Q: What does r2SCAN+rVV10 give for the reaction AlMe2* → AlMe* + Me* (further dissociation; following AlMe3 → AlMe2* + Me*; the grafted Al is bonded to three Cu of the surface) on clean copper (111) surface (0.88 nm² simulation cell)?
A: The Bader charge of the reacting Cu atom at the transition state is -0.07 e, the Bader charge of the reacting Al atom at the transition state is 1.91 e and the Bader charge of the reacting C atom at the transition state is -0.36 e.